According to DFT (PBEsol), Ba5SbP2 [Fmmm] has a near-Fermi-level density of states (DOS, window half-width ≈ 0.4 eV) of 0.611 states/eV per atom.
According to HISS, A15 V3Ir has a near-Fermi-level density of states (DOS, window half-width ≈ 0.4 eV) of 0.355 states/eV per atom.
At the rVV10 level, ordered WTe0.25S1.75 [Pm] shows a cell volume per atom of 20.1 Å3/atom.
According to r2SCAN meta-GGA, the (10-11) facet of CaIr2O6 [P-31m] (13.2-Å-thick slab) (remark: doubtful) has an electron affinity χ of 5.27 eV.
At the HSE06 hybrid DFT level, AgPbTeF [P4/nmm] shows a cell volume per atom of 22.8 Å3/atom.
According to DFT (PBEsol), V4Rh [C2/m] has an enthalpy of formation of -0.23 eV atom⁻¹.
According to optB88-vdW, a neutral vacancy on the arsenic sublattice in In7P2As2Sb3 [I-4m2] (pure-element reservoirs, 28-atom supercell) (remark: doubtful: it includes the strain energy of another functional's geometry) has an E_f of 1.50 eV.
According to HSE12s, a neutral F interstitial in MgCrF6 [P312] (24-atom cell) (remark: doubtful) has a calculated max. energy gap near EF of 4.035 eV.
According to r²SCAN+rVV10, MgZrAl [P-62m] has a calculated Eg of 0.00 eV.
At the r2SCAN meta-GGA level, L12 Pt3Ag [Pm-3m] shows a near-Fermi-level density of states (DOS, window half-width ≈ 0.2 eV) of 0.855 states/eV per atom.
According to HSE06 hybrid DFT, the (11-20) facet of Ge2HfTiO6 [R3m] (5.6-Å-thick slab) has a calculated Eg of 3.91 eV.
According to DFT-LDA, Zn6S2Se3Te [Cm] has a calculated max. energy gap near EF of 0.893 eV and a calculated gap between the highest occupied and lowest unoccupied levels of 0.893 eV.
At the SevenNet-l3i5 (machine-learned potential) level, substitutional iron on the cobalt site in CoAuSn6 [R-3] (1 out of 4) shows a ΔE_sub of 0.43 eV.
According to r2SCAN meta-GGA, the (100) facet of CdHg2ZnS4 [I-42m] (14.3-Å-thick slab) has an electron affinity χ of 5.59 eV.
According to DFT-LDA, a neutral O interstitial in Sr3Ta4O12 [Im-3] (38-atom cell, from the pure elements) (remark: doubtful: it includes the strain energy of another functional's geometry) has an E_f of -2.39 eV.
According to r2SCAN meta-GGA, a neutral titanium-on-strontium antisite defect (site 1 of 2) in Sr3Ti2SnO9 [P-3m1] (30-atom simulation cell) (remark: doubtful: the cell isn't fully relaxed) has a calculated max. energy gap near EF of 2.131 eV and a calculated gap between the highest occupied and lowest unoccupied levels of 0.105 eV.
According to r2SCAN meta-GGA, substitutional silicon on the gallium site in GaAl2C [P6_3/mmc] (12.5% Si doping) has a near-Fermi-level density of states (DOS, window half-width ≈ 0.4 eV) of 0.210 states/eV per atom.
At the HISS level, substitutional germanium on the bismuth site (site 2 of 2) in Y3BiO7 [P-1] (1 out of 4) shows a calculated max. energy gap near EF of 2.746 eV, a calculated gap between the highest occupied and lowest unoccupied levels of 0.532 eV, a M_tot per cell of 1 μ_B and a largest on-site spin moment of 0.302 μ_B.
According to HSE06 hybrid DFT, the (10-10) facet of Ca2Pd [P-62m] (6.8-Å-thick slab) (remark: doubtful: the gap is so narrow that the bands may be crossed or inverted) has a calculated Eg of 0.06 eV.
According to r2SCAN meta-GGA, Hg substituting for Ga in MnGaGe [P4/nmm] (1 in 8) has a unit cell dimension a of 4.099 Å, a length of lattice vector c of 5.920 Å, an average distance from the dopant site to its 9 nearest neighbors of 2.840 Å and a relative change in volume per atom of 3.616 %.
At the DFT (PBEsol) level, Zr3PtCu2Al3 [P-62m] shows an enthalpy of formation of -0.67 eV atom⁻¹.
According to r2SCAN meta-GGA, substitutional ruthenium on the iron site (site 1 of 5) in Mn2Fe9Co [P-6m2] (11.1% Ru doping) (remark: not the ground state; doubtful) has a unit cell dimension a of 2.618 Å, a length of lattice vector c of 25.64 Å, an average distance from the dopant site to its 12 nearest neighbors of 2.625 Å and a relative change in volume per atom of 1.432 %.
At the HSE06 hybrid DFT level, the (11-20) facet of MnRh3Ga2 [P-3m1] (4.2-Å-thick slab) (remark: doubtful) shows an electron work function of 4.64 eV.
According to r2SCAN meta-GGA, BaYCu2Ge2 [P-3m1] has a unit cell dimension a of 4.361 Å and a length of lattice vector c of 8.084 Å.